DFT results

1. wurtzite aluminum nitride, Li at the Al position complexed with Si at the Al position, charge 0, spin 1/2, about C1 symmetry, nucleus: Al with 4 N at 1.86 to 1.92 Å, 1.88 Å from the atom with the most spin: HSE (remark: the isotropic part lacks core polarization) principal ²⁷Al hyperfine value (smallest in size) -26.2 MHz, principal ²⁷Al hyperfine value (middle in size) -29.3 MHz, principal ²⁷Al hyperfine value (largest in size) -30.2 MHz